Formula  Symmetry  System  Method  Tensile surface stress averaged over directions [N/m]
cesium europium tribromide  Pnma  (100) facet, terminated by 2 Br, with Cs beneath  r2SCAN+rVV10  0.1
monoclinic caesium hydrogen sulphate  -  (001) facet, H-terminated, with O beneath  r²SCAN  0.3
terbium hexaboride  Pm-3m  (111) facet, terminated by 3 B, with Tb beneath  r²SCAN  0.8
WRu3  P6_3/mmc  (10-11) facet, WRu-terminated, with 2 Ru beneath  r²SCAN  2.7
Co2Ga3  P-3m1  (10-10) facet, terminated by a half-occupied layer of Ga, with CoGa beneath  r²SCAN  0.8
U3Si2C2  I4/mmm  (101) facet, terminated by a half-occupied layer of U, with U and C beneath  r²SCAN  -1.4
Ti5Sn3  P63/mcm  (0001) surface, ending in half a plane of Ti over Ti3Sn3  r²SCAN  1.7
BiGeTe3  P-31m  (11-26) facet, terminated by Te (out of BiGeTe3), with Ge0.5Te1.5 (out of BiGeTe3), BiGe0.5Te1.5 (out of BiGeTe3), BiGeTe2 (out of BiGeTe3) and BiGeTe3 beneath  r2SCAN+rVV10  0.1
PuTcB4  Pbam  (100) facet, terminated by B (out of PuTcB2), with B, PuTcB (out of PuTcB2) and B beneath  r²SCAN  1.5
HfNi2Si2  I4/mmm  (001) facet, terminated by a half-occupied layer of Hf, with Si beneath  r²SCAN  1.5
YNi2P2  I4/mmm  (001) facet, terminated by a half-occupied layer of Y, with P beneath  r²SCAN  2.0
TiIrGe  Pnma  (101) facet, Ge-terminated, with Ti beneath  r²SCAN  1.4
B13C2  R-3m  (0001) facet, terminated by 3 B, with C beneath  r²SCAN  1.7
PtSnO4  I4_1md  (100) facet, O-terminated, with PtSnO2 beneath  r²SCAN  1.5
Ti5CuSb3  P63/mcm  (10-10) surface, ending in Sb over Ti  r²SCAN  2.7
Sc2SbTe  P6_3/mmc  (10-11) facet, terminated by a half-occupied layer of Sb, with Te beneath  r2SCAN+rVV10  0.5
AgZnScF6  P-31c  (10-10) surface, ending in half a plane of Ag2F4 over ZnSc  r²SCAN  0.1
zinc triflimide  P2_1/c  (10-1) facet, terminated by F (out of OF), with F (out of NF), C, F, O, SF, O, N (out of NF), CF, O (out of OF), F, O, S, Zn, S, O, F, OF, CF, NF, C, O, F, SF, O, O, SF, F, O, C, NF, CF, OF and F beneath  r2SCAN+rVV10  -0.1
Sr3Pt4Si2  C2/m  (001) facet, Pt-terminated, with SrSi beneath  r²SCAN  -0.1
Zn(N3)2  P21/c  (001) surface, ending in N over N, N (out of 3 N), N, 2 N (out of 3 N), Zn and N  r2SCAN+rVV10  0.2
L12 ScIn3  -  (110) facet, terminated by a half-occupied layer of In, with ScIn beneath  r²SCAN  1.5
tetragonal Heusler Rh2FeSb  -  (101) facet, terminated by a half-occupied layer of Fe, with Rh beneath  r²SCAN  0.1
cobalt diphosphide  P2_1/c  (001) facet, P-terminated, with P and Co beneath  r²SCAN  -1.1
Zr3ZnO  Cmcm  (130) surface, ending in Zn over Zr  r²SCAN  2.0